Computed values

1. Rb2KHoF6 (P21/c): DFT (r2SCAN) mean Bader basin volume (Rb) 27.1 Å³, mean Bader basin volume (K) 19.1 Å³, mean Bader basin volume (Ho) 12.9 Å³, mean Bader basin volume (F) 18.2 Å³